First-principles data

Formula	Case	Theory	Remark	Energetically favored charge state with EF at the VBM of silicon [e]	Stable charge state at the Si CBM [e]
nitrided SiO2 on Si(110)	Si dangling bond (backed by three Si, a centre of the Pb family) near the interface, at a depth of 1.0 Å in the Si from interface 2	DFT (r2SCAN)	one site in one model; shallow levels aren't counted	0.00	-1
Si dangling bond (backed by three Si) near the interface of HfO2/nitrided SiO2 on Si(001)	distance from interface 1 1.1 Å, within Si, upper (001) face adjoining SiO2	DFT (r2SCAN)	one site in one model; shallow levels aren't counted	1	-1
an N vacancy near the interface of Si4O5N2 on Si(001)	1.0 Å into the amorphous Si4O5N2 from interface 2, at a site bonded to 3 Si	TASK	one site in one model; shallow levels aren't counted; the defect moves or rebonds away from this site	1	0.00
a Si vacancy near the interface of Si3N4 on Si(001)	1.1 Å into the Si from interface 2, at a site bonded to 2 N + 2 Si	hybrid DFT (HSE06)	one site in one model; shallow levels aren't counted; includes a wider rearrangement of the stack	2	-2
vacant O site near the interface of the Hf0.5Zr0.5O2/SiO2 stack on the (001) face of Si	3.7 Å into the amorphous Hf0.5Zr0.5O2 from interface 3, the second interface of SiO2 with Hf0.5Zr0.5O2, at a site bonded to 2 Hf + 1 Zr	HISS	one site in one model; shallow levels aren't counted; a lower structure may be missing	2	0.00
an O vacancy near the interface of Al2O3 on Si(001)	3.8 Å into the amorphous Al2O3 from interface 2, the lower (001) face of Si against Al2O3, at a site bonded to 3 Al	HISS	one site in one model; shallow levels aren't counted; includes a wider rearrangement of the stack; a lower structure may be missing	2	0.00